Relaxed structures from a DFT study of interstitial O at the As core of the 90° Shockley partial in BAs (F-43m)

They can include metastable forms and reference structures, such as a clean host or a free molecule. Learned potentials proposed many of the starting structures, and made any amorphous part.

The defect in the dipole's cell (As288B288O, charge -2), relaxed in r2SCAN:
577
Lattice="16.5858 -16.6472 0.0114 18.557 16.6472 -0.0169 0 0 13.5337" pbc="T T T"
As 17.351 -14.207 0.033
B 19.257 -13.495 0.03
As 13.313 -11.442 0.024
As 19.165 -11.423 0.021
B 15.258 -10.735 0.024
B 21.079 -10.7 0.014
As 9.292 -8.685 0.015
As 15.214 -8.654 0.018
As 21.047 -8.646 0.011
B 17.169 -7.964 0.017
As 17.181 -5.889 0.016
As 22.991 -5.909 0.003
B 7.258 -5.176 0.01
B 13.263 -5.176 0.012
B 19.143 -5.202 0.013
B 24.935 -5.247 0.012
As 24.968 -3.194 0.016
As 7.191 -3.083 0.005
As 13.335 -3.089 0.014
As 19.221 -3.129 0.015
B 21.192 -2.45 0.005
B 3.221 -2.433 0.03
B 15.345 -2.417 0.017
As 32.382 -0.377 -0.001
As 15.556 -0.342 0.035
B 17.537 0.346 0.024
As 17.755 2.421 0.028
As 30.079 2.374 0.042
As 6.496 2.488 0.009
As 12.055 2.557 0.026
B 19.73 3.112 0.039
B 31.996 3.127 0.033
B 13.988 3.184 0.013
As 25.868 5.122 -0.007
As 14.069 5.235 0.008
As 19.879 5.188 0.012
B 27.863 5.842 -0.002
B 16.013 5.909 0.008
B 21.872 5.864 0.007
As 16.049 7.97 0.006
As 21.905 7.952 0.005
B 12.192 8.644 0.002
B 23.878 8.644 0.005
B 17.992 8.661 0.005
As 12.186 10.68 0.009
As 17.976 10.732 0.004
As 23.861 10.743 0.002
B 14.108 11.382 -0.007
B 19.916 11.429 0.005
As 19.844 13.505 0.007
B 15.954 14.179 -0.003
B 26.917 -2.575 0.061
As 3.008 -0.341 0.078
B 1.02 0.352 0.051
B 6.746 0.392 0.081
As 27.234 -0.574 0.286
B 11.595 0.573 0.301
B 9.945 0.567 0.996
As 9.324 2.544 1.528
As 10.3 -3.009 1.593
As 29.487 -0.545 1.57
B 7.367 5.973 1.644
As 14.446 -14.217 1.728
B 16.363 -13.502 1.727
As 16.254 -11.429 1.715
As 22.047 -11.394 1.696
B 12.273 -10.784 1.709
B 18.186 -10.729 1.711
As 12.245 -8.674 1.701
As 18.146 -8.657 1.707
As 23.935 -8.642 1.679
B 8.296 -7.97 1.706
B 14.219 -7.969 1.709
B 20.085 -7.958 1.703
B 25.875 -7.991 1.693
As 25.873 -5.961 1.7
As 14.231 -5.875 1.71
As 20.1 -5.893 1.703
As 8.292 -5.845 1.697
B 27.81 -5.322 1.723
B 16.213 -5.194 1.709
B 22.049 -5.21 1.697
B 10.281 -5.127 1.651
As 4.247 -3.109 1.722
As 16.291 -3.114 1.714
As 22.12 -3.143 1.7
B 29.708 -2.573 1.69
B 24.075 -2.479 1.708
B 6.202 -2.369 1.733
B 12.379 -2.354 1.687
B 18.281 -2.428 1.708
As 18.48 -0.355 1.708
As 24.255 -0.396 1.688
B 20.492 0.333 1.692
B 33.253 0.341 1.703
B 14.677 0.366 1.732
As 26.756 2.314 1.73
As 14.88 2.444 1.71
As 20.741 2.402 1.696
As 3.654 2.453 1.714
B 28.904 2.977 1.701
B 16.837 3.129 1.714
B 22.793 3.061 1.679
B 5.526 3.196 1.692
B 11.171 3.312 1.686
As 28.847 5.113 1.693
As 16.955 5.201 1.702
As 22.866 5.153 1.69
As 11.201 5.316 1.692
B 24.871 5.823 1.699
B 13.138 5.944 1.696
B 18.921 5.892 1.702
As 24.883 7.944 1.694
As 13.156 7.98 1.699
As 18.962 7.967 1.699
B 15.087 8.665 1.698
B 20.925 8.657 1.696
As 15.07 10.72 1.698
As 20.911 10.741 1.697
B 16.994 11.421 1.696
B 22.866 11.449 1.697
As 16.922 13.488 1.695
B 18.836 14.197 1.698
As 18.634 16.289 1.71
As 27.812 -3.303 1.751
As 12.717 -0.283 1.772
B 26.235 0.287 1.808
B 3.979 0.373 1.779
As 6.042 -0.268 1.874
As 9.839 -0.238 3.03
B 9.401 -2.301 3.293
B 8.35 3.281 3.251
As 8.332 5.303 3.314
As 17.354 -14.207 3.415
B 19.258 -13.492 3.414
As 13.296 -11.454 3.401
As 19.163 -11.425 3.403
B 15.248 -10.744 3.402
B 21.08 -10.717 3.394
As 9.286 -8.69 3.396
As 15.21 -8.662 3.399
As 21.044 -8.66 3.392
B 11.255 -7.957 3.387
B 17.167 -7.968 3.397
B 22.973 -7.971 3.377
As 17.183 -5.892 3.397
As 22.977 -5.929 3.388
As 11.258 -5.838 3.37
B 24.914 -5.29 3.388
B 13.251 -5.161 3.401
B 19.144 -5.2 3.394
B 7.31 -5.117 3.399
As 24.945 -3.262 3.398
As 30.633 -3.194 3.413
As 13.304 -3.065 3.41
As 19.227 -3.127 3.395
As 7.298 -2.979 3.395
B 26.861 -2.593 3.431
B 3.201 -2.438 3.406
B 15.332 -2.408 3.407
B 21.193 -2.441 3.393
As 21.392 -0.369 3.402
As 32.293 -0.379 3.365
As 2.979 -0.344 3.424
As 15.538 -0.334 3.442
B 23.378 0.288 3.415
B 30.266 0.299 3.359
B 1.004 0.352 3.406
B 11.778 0.398 3.444
B 17.544 0.35 3.412
As 17.785 2.423 3.395
As 23.731 2.352 3.412
As 29.987 2.374 3.384
As 12.015 2.486 3.374
As 6.474 2.557 3.398
B 25.83 3.006 3.441
B 13.96 3.148 3.394
B 19.783 3.111 3.388
B 31.946 3.112 3.385
As 25.853 5.119 3.414
As 14.056 5.216 3.389
As 19.892 5.19 3.387
B 27.851 5.832 3.391
B 16.005 5.898 3.391
B 21.883 5.869 3.383
B 10.25 5.977 3.375
As 10.251 8.001 3.384
As 16.042 7.964 3.39
As 21.917 7.962 3.384
B 12.193 8.648 3.394
B 17.987 8.657 3.39
B 23.895 8.663 3.385
As 12.184 10.68 3.405
As 17.97 10.729 3.389
As 23.889 10.776 3.384
B 14.098 11.396 3.395
B 19.909 11.424 3.388
As 19.831 13.5 3.388
B 15.938 14.184 3.385
As 26.644 -0.58 3.584
B 6.929 0.562 3.699
B 8.57 0.559 4.407
As 9.187 2.525 4.93
As 10.288 -3.01 5.042
B 7.373 5.959 5.031
As 14.414 -14.222 5.097
B 16.343 -13.511 5.099
As 16.244 -11.436 5.095
As 22.043 -11.388 5.093
B 12.292 -10.754 5.091
B 18.179 -10.736 5.093
As 12.258 -8.66 5.08
As 18.138 -8.665 5.09
As 23.937 -8.649 5.064
B 8.294 -7.976 5.09
B 14.225 -7.962 5.088
B 20.077 -7.969 5.084
B 25.872 -7.979 5.083
As 25.867 -5.95 5.09
As 8.291 -5.853 5.086
As 14.237 -5.875 5.085
As 20.088 -5.908 5.085
B 27.801 -5.291 5.104
B 16.216 -5.195 5.087
B 22.029 -5.232 5.081
B 10.274 -5.13 5.068
As 27.783 -3.259 5.12
As 22.09 -3.177 5.086
As 4.227 -3.128 5.088
As 16.298 -3.118 5.088
B 24.031 -2.558 5.092
B 29.649 -2.492 5.097
B 6.16 -2.373 5.085
B 18.283 -2.428 5.084
B 12.33 -2.349 5.122
As 24.294 -0.537 5.109
As 18.474 -0.353 5.089
As 29.463 -0.405 5.101
B 20.446 0.34 5.077
B 33.222 0.339 5.08
B 3.855 0.368 5.126
B 14.559 0.372 5.145
As 26.997 2.338 5.106
As 14.869 2.442 5.09
As 20.72 2.409 5.084
As 3.649 2.458 5.094
B 16.84 3.123 5.08
B 22.749 3.088 5.084
B 28.971 3.08 5.094
B 5.529 3.214 5.095
B 11.122 3.184 5.061
As 11.173 5.244 5.063
As 16.956 5.198 5.081
As 22.852 5.169 5.082
As 28.89 5.165 5.081
B 24.854 5.845 5.089
B 13.116 5.912 5.08
B 18.924 5.886 5.079
As 13.143 7.963 5.084
As 18.963 7.962 5.079
As 24.876 7.952 5.081
B 20.925 8.649 5.078
B 15.08 8.653 5.081
As 15.065 10.711 5.083
As 20.907 10.733 5.076
B 16.989 11.423 5.079
B 22.859 11.436 5.076
As 16.918 13.496 5.082
B 18.837 14.199 5.08
As 18.634 16.291 5.079
As 5.804 -0.289 5.176
As 12.484 -0.258 5.243
B 27.527 0.302 5.156
As 8.677 -0.267 6.408
B 9.135 -2.331 6.667
B 23.317 0.283 6.738
B 8.348 3.261 6.663
As 8.324 5.289 6.718
As 17.345 -14.208 6.795
B 19.252 -13.498 6.793
As 13.302 -11.448 6.785
As 19.161 -11.428 6.786
B 15.25 -10.74 6.787
B 21.073 -10.707 6.78
As 9.288 -8.691 6.783
As 15.21 -8.658 6.782
As 21.039 -8.656 6.777
B 11.26 -7.969 6.77
B 17.165 -7.967 6.782
B 22.97 -7.973 6.76
As 11.271 -5.861 6.752
As 17.177 -5.892 6.781
As 22.972 -5.933 6.77
B 24.908 -5.293 6.788
B 7.259 -5.176 6.778
B 13.261 -5.178 6.777
B 19.136 -5.204 6.778
As 24.93 -3.267 6.791
As 30.623 -3.184 6.786
As 7.192 -3.083 6.772
As 13.334 -3.091 6.777
As 19.211 -3.132 6.78
B 26.837 -2.582 6.805
B 3.219 -2.433 6.794
B 15.343 -2.418 6.777
B 21.174 -2.448 6.773
As 26.611 -0.567 6.758
As 21.343 -0.373 6.765
As 32.321 -0.371 6.782
As 3.001 -0.341 6.837
As 15.552 -0.342 6.788
B 17.529 0.346 6.769
B 30.357 0.29 6.805
B 1.005 0.351 6.807
B 6.747 0.392 6.847
As 23.72 2.338 6.757
As 17.763 2.42 6.772
As 30.031 2.366 6.78
As 6.497 2.488 6.776
As 12.056 2.557 6.791
B 25.852 2.992 6.779
B 19.746 3.114 6.761
B 31.961 3.122 6.775
B 13.989 3.183 6.776
As 25.857 5.11 6.767
As 14.07 5.234 6.774
As 19.883 5.189 6.774
B 27.853 5.832 6.771
B 16.014 5.909 6.772
B 21.874 5.867 6.775
B 10.249 5.956 6.751
As 10.251 7.988 6.758
As 16.048 7.971 6.772
As 21.907 7.953 6.773
B 23.88 8.644 6.775
B 12.187 8.657 6.775
B 17.992 8.662 6.77
As 12.175 10.7 6.785
As 17.975 10.734 6.77
As 23.862 10.742 6.77
B 14.095 11.405 6.768
B 19.915 11.43 6.769
As 19.841 13.506 6.772
B 15.934 14.19 6.77
B 11.596 0.573 7.066
B 9.946 0.567 7.762
As 9.325 2.544 8.295
As 23.934 -8.645 8.446
B 10.281 -5.128 8.418
As 10.301 -3.01 8.359
B 22.702 3.074 8.419
B 7.366 5.972 8.411
As 14.435 -14.217 8.48
B 16.354 -13.503 8.483
As 16.251 -11.431 8.478
As 22.046 -11.396 8.462
B 12.277 -10.783 8.476
B 18.182 -10.732 8.476
As 12.247 -8.674 8.468
As 18.141 -8.662 8.472
B 8.298 -7.974 8.476
B 14.218 -7.97 8.475
B 20.08 -7.965 8.469
B 25.877 -7.995 8.463
As 25.874 -5.968 8.469
As 14.228 -5.877 8.475
As 20.089 -5.903 8.47
As 8.292 -5.847 8.464
B 27.791 -5.268 8.492
B 16.206 -5.198 8.475
B 22.035 -5.225 8.463
As 22.092 -3.16 8.466
As 27.785 -3.22 8.506
As 4.247 -3.108 8.487
As 16.278 -3.119 8.478
B 24.042 -2.492 8.474
B 29.688 -2.496 8.481
B 6.202 -2.369 8.498
B 12.38 -2.355 8.451
B 18.26 -2.437 8.472
As 29.382 -0.455 8.477
As 18.419 -0.36 8.472
As 24.149 -0.392 8.461
As 12.718 -0.283 8.536
B 20.39 0.316 8.453
B 33.254 0.343 8.464
B 3.975 0.373 8.54
B 14.679 0.364 8.495
As 26.866 2.301 8.466
As 14.882 2.442 8.469
As 20.661 2.393 8.454
As 3.651 2.453 8.478
B 28.941 2.969 8.452
B 16.841 3.127 8.468
B 5.524 3.195 8.458
B 11.174 3.312 8.453
As 28.857 5.11 8.462
As 16.955 5.199 8.464
As 22.855 5.158 8.469
As 11.202 5.316 8.459
B 24.879 5.809 8.478
B 13.138 5.946 8.462
B 18.919 5.89 8.464
As 24.882 7.936 8.465
As 13.156 7.984 8.465
As 18.962 7.966 8.463
B 15.087 8.668 8.462
B 20.924 8.658 8.462
As 15.069 10.724 8.461
As 20.911 10.742 8.462
B 16.994 11.425 8.461
B 22.866 11.45 8.463
As 16.921 13.493 8.458
B 18.835 14.199 8.461
As 18.631 16.291 8.467
As 6.04 -0.268 8.638
B 26.183 0.29 8.57
As 9.841 -0.238 9.797
B 8.351 3.282 10.018
B 22.972 -7.975 10.144
As 11.261 -5.834 10.138
B 9.402 -2.301 10.059
As 21.237 -0.446 10.149
B 23.14 0.192 10.127
B 30.39 0.296 10.107
As 12.018 2.485 10.14
B 31.972 3.123 10.149
As 8.333 5.304 10.081
B 10.251 5.977 10.143
As 23.888 10.775 10.15
As 17.35 -14.206 10.177
B 19.255 -13.492 10.178
As 13.308 -11.448 10.167
As 19.162 -11.425 10.168
B 15.254 -10.741 10.168
B 21.079 -10.718 10.161
As 9.301 -8.682 10.165
As 15.211 -8.662 10.166
As 21.043 -8.662 10.159
B 17.164 -7.973 10.164
B 11.264 -7.949 10.155
As 17.173 -5.902 10.164
As 22.973 -5.935 10.152
B 24.914 -5.301 10.151
B 13.252 -5.159 10.168
B 19.126 -5.218 10.162
B 7.31 -5.118 10.165
As 24.928 -3.278 10.154
As 19.189 -3.157 10.162
As 30.641 -3.189 10.16
As 13.302 -3.065 10.178
As 7.298 -2.979 10.161
B 26.827 -2.569 10.23
B 21.135 -2.494 10.158
B 3.203 -2.437 10.171
B 15.327 -2.41 10.177
As 32.353 -0.369 10.156
As 2.982 -0.343 10.186
As 15.525 -0.335 10.217
B 17.521 0.347 10.19
B 1.01 0.352 10.166
B 11.782 0.397 10.212
As 23.266 2.221 10.177
As 17.759 2.421 10.165
As 30.043 2.37 10.151
As 6.473 2.558 10.164
B 13.965 3.146 10.159
B 19.741 3.113 10.162
As 25.904 5.122 10.186
As 14.058 5.213 10.153
As 19.879 5.192 10.156
B 16.006 5.895 10.156
B 21.87 5.874 10.152
B 27.88 5.85 10.16
As 10.253 8.002 10.152
As 16.044 7.961 10.152
As 21.912 7.965 10.152
B 12.192 8.66 10.155
B 17.988 8.656 10.154
B 23.893 8.66 10.152
As 12.184 10.7 10.16
As 17.972 10.728 10.152
B 14.104 11.402 10.158
B 19.91 11.425 10.153
As 19.834 13.501 10.151
B 15.95 14.189 10.152
B 26.104 3.003 10.256
As 26.57 -0.559 10.45
B 6.928 0.562 10.465
O 24.982 2.223 10.553
B 8.57 0.558 11.173
As 24.235 -0.543 11.689
As 9.188 2.525 11.696
As 12.269 -8.649 11.849
As 23.94 -8.645 11.832
B 22.03 -5.239 11.846
B 10.274 -5.13 11.835
As 22.078 -3.191 11.846
As 10.288 -3.01 11.81
B 24.018 -2.558 11.831
B 29.68 -2.5 11.847
As 29.553 -0.406 11.811
B 33.286 0.342 11.845
B 11.124 3.183 11.828
As 11.174 5.242 11.83
As 22.837 5.163 11.841
B 24.861 5.831 11.847
B 13.117 5.91 11.843
B 7.374 5.961 11.798
As 24.874 7.945 11.846
As 13.145 7.961 11.843
As 18.961 7.962 11.847
B 15.084 8.647 11.844
B 20.922 8.651 11.846
As 15.073 10.703 11.84
As 20.906 10.734 11.843
B 16.996 11.418 11.844
B 22.859 11.437 11.842
As 16.932 13.49 11.84
B 18.848 14.198 11.847
As 14.433 -14.221 11.869
B 16.354 -13.506 11.87
As 16.25 -11.433 11.864
As 22.044 -11.386 11.86
B 12.314 -10.738 11.86
B 18.182 -10.734 11.862
As 18.14 -8.664 11.858
B 8.295 -7.978 11.855
B 14.232 -7.956 11.856
B 20.078 -7.97 11.852
B 25.875 -7.975 11.85
As 8.29 -5.854 11.853
As 14.239 -5.872 11.854
As 20.086 -5.911 11.853
As 25.875 -5.942 11.855
B 27.812 -5.289 11.867
B 16.215 -5.196 11.857
As 27.806 -3.256 11.883
As 4.227 -3.127 11.855
As 16.291 -3.121 11.86
B 6.16 -2.373 11.852
B 18.272 -2.436 11.858
B 12.331 -2.349 11.892
As 18.452 -0.362 11.874
As 5.803 -0.289 11.943
B 20.418 0.321 11.86
B 3.854 0.369 11.893
B 14.559 0.371 11.922
As 14.866 2.442 11.863
As 20.628 2.402 11.885
As 27.201 2.37 11.94
As 3.647 2.459 11.86
B 16.836 3.123 11.859
B 22.614 3.084 11.884
B 29.1 3.101 11.899
B 5.528 3.215 11.861
As 16.953 5.198 11.851
As 28.927 5.18 11.853
B 18.919 5.886 11.851
As 18.669 16.293 11.854
As 12.484 -0.258 12.014
B 27.6 0.305 11.987
As 8.676 -0.267 13.175
B 9.134 -2.331 13.434
B 8.347 3.261 13.429
B 11.264 -7.964 13.536
B 22.982 -7.957 13.527
As 11.272 -5.858 13.52
As 30.65 -3.216 13.527
As 21.415 -0.38 13.507
B 23.455 0.293 13.471
B 30.438 0.293 13.507
As 23.754 2.356 13.475
B 25.879 3.013 13.511
As 8.324 5.289 13.484
B 10.249 5.956 13.518
As 10.251 7.988 13.523
